Simulation summary

formula, case, method, remark, result
monoclinic HfO2(010) between TiN(001) electrodes with 7.5 more O per nm², "H on O's site (2.0 Å into the monoclinic HfO2(010) from the electrode's outer plane; nearest its centre are H at 0.0 Å, O at 1.0 Å and O at 1.5 Å) in a stack", PBEsol on r2SCAN geometries, atoms' shifts narrowly missed their lab check; one small model of the interface; includes a wider rearrangement of the stack; atoms move off their sites, "defect-induced initial-state O 1s binding-energy shift for one atom 3.2 Å from the defect center (3rd highest value among 3 site types at that distance) 0.15 eV; initial-state O 1s core-electron binding energy shift (ΔCEBE) induced by the defect on one atom lying 3.2 Å from its centre, the 2nd of 3 classes at that radius from highest to lowest value 0.24 eV; defect-induced ΔE_B(O 1s) (initial state, one atom 3.2 Å from the defect center, highest of 3 distinct values there) 0.40 eV; defect-induced initial-state Hf 4f CLS of a single atom at 3.2 Å from the centre of the defect 0.51 eV"
Pd substituting for one Si atom at a depth of 2.7 Å in Si-terminated IrSi(011), "crystal axes b, a, c in order of increasing length", RPBE on rescaled rev-vdW-DF2 geometries, the same calculation in rev-vdW-DF2 missed its lab check on pure metals, substitution energy of Pd for Si relative to bulk Pd and bulk Si 3.11 eV